DFT results

Within r2SCAN meta-GGA, the (11-20) facet of YbHg2 (space group P6/mmm) (t_film = 9.7 Å) is found to have an electron work function of 3.87 eV. Within DFT-LDA, the (100) facet of CsVS2 (space group C2/c) (t_film = 10.2 Å) is found to have an electron work function of 3.51 eV. The (010) facet of Mg8Au3Sn2 (space group Cmmm) (t_film = 6.8 Å) was studied in optB88-vdW, where its electron work function equals 4.45 eV. The (110) facet of ZrCu2Zn (space group Fm-3m) (t_film = 4.3 Å) was studied in r2SCAN meta-GGA, where its electron work function equals 4.16 eV. A 2D form of Nb3WSe8 (space group Cm) (N = 2 layers) was studied in r2SCAN meta-GGA, where its electron work function equals 5.62 eV. Within r2SCAN meta-GGA, the (010) facet of Ba3Zn4Ge2 (space group C2/m) (t_film = 4.4 Å) is found to have an electron work function of 2.62 eV. Within GGA-PBEsol, the (100) facet of YPdBi2 (space group P4/nmm) (t_film = 6.9 Å) is found to have an electron work function of 4.09 eV. Within HISS, the (100) facet of In6GaBi2 (space group C2/m) (t_film = 9.2 Å) is found to have an electron work function of 4.12 eV.